| Crystal | System | Theory | Remark | Result |
|---|---|---|---|---|
| W(001)/o-Hf₀.₅Zr₀.₅O₂/W(001) heterostructure with excess O at an areal density of 6.0 nm⁻² | O atom (bonded to 1 W at 1.85 Å and 1 Hf at 1.96 Å with an angle of 126°; 1.5 Å into the orthorhombic Hf0.5Zr0.5O2 from the electrode's outer plane that the polarization points away from) in a stack | PBEsol ΔSCF on r²SCAN geometries | atoms' shifts narrowly missed their lab check; one small model of the interface; the stack has a lower, rebuilt form; the oxide's binding energies are probably too high | O 1s XPS peak position in binding energy (E_F = 0, calibrated to one measured peak) 530.30 eV |
| polar orthorhombic (Pca21) HfO2 with Si on 3.12% of the cation sites | stress-free, one quasi-random Hf31SiO64 cell | DFT (PBEsol) | - | mean static relative permittivity at constant strain 23.4; static k value along the long a-axis at fixed strain 20.2; clamped static relative permittivity along b 26.1; static dielectric constant along the polar c axis at fixed strain 23.7 |
| tetragonal HfO₂:La,Ta (P42/nmc, 12.5% La and 12.5% Ta relative to all cations) | stress-free, one quasi-random Hf24La4Ta4O64 cell | DFT-LDA | the same calculation in r2SCAN+rVV10 missed its lab check; the tetragonal cell is distorted, and is tetragonal only on average | mean static relative permittivity at constant strain 33.3; lowest eigenvalue of the clamped static dielectric tensor 24.4; second-largest principal static permittivity at constant strain 32.8; largest eigenvalue of the static dielectric tensor at fixed strain 42.5 |
| Na adatom on free-standing O-doped 1H-TaS₂ monolayer (one upper-face S replaced by O) | - | r²SCAN+rVV10 on rev-vdW-DF2 geometries | not checked against measurements; noisy, as this method makes the sheet falsely magnetic | E_a for penetration of the sheet from above, from the landing site 5.29 eV; E_b(bottom→top) through the sheet, referenced to the landing site 5.15 eV |
| amorphous InGaZnO₄ (a-InGaZnO₄) | O atom (of a hydroxyl; neighbours Zn at 1.93 Å (which has 4 O), In at 2.13 Å (6 O), Zn at 2.17 Å (5 O); H at 0.979 Å; 0.98 Å from the defect) at interstitial H (charge +1; as a hydroxyl; nearest metals Zn at 2.2 Å, Zn at 2.4 Å, In at 2.5 Å, Ga at 2.7 Å and Ga at 2.8 Å) | HSE06 on r²SCAN geometries | such values missed their lab check; a learned potential made the glass | ¹⁷O NMR quadrupolar coupling parameter C_Q -4.67 MHz; EFG tensor asymmetry 0.61 |
| the gas-phase dissociation SiHClBr2⁻ → SiHClBr + Br⁻ | - | ωB97M-V//ωB97X-D3(BJ) | not checked against measurements | energy of dissociation at 0 K 1.51 eV |
| clean (110) surface of RuAl | Si atom (bonded to 2 H and 2 N, and to 2 Ru of the surface) of intact adsorbed SiH2(NMe2)2, coverage 1.00 per nm² | r²SCAN ΔSCF on r²SCAN+rVV10 geometries | its lab check passed, but had no case like this; at best metastable, as a reacted form is lower | BE(Si 2p3/2) relative to the Fermi edge with single-line experimental calibration 99.99 eV |
| AlN(0001) with 75% OH and 25% H₂O on the top-layer Al sites | Cl atom (bonded to Hf; accepting 3 H bonds from O; one of 4 alike) of intact adsorbed HfCl4, coverage 1.00 per nm² | r²SCAN ΔSCF on r²SCAN+rVV10 geometries | not checked against measurements; the slab has an unscreened polarization field; the surface is metastable, as it has a lower form; at best metastable, as a reacted form is lower; a bond of the surface opens | ΔBE(Cl 2p3/2) vs. Cl bonded to Hf in HfCl₄(g) -3.62 eV; ΔBE_initial(Cl 2p3/2) vs. Cl bonded to Hf in HfCl₄(g) -2.47 eV; final-state contribution to the Cl 2p3/2 core-level shift relative to Cl bonded to Hf in gas-phase HfCl₄ -1.15 eV |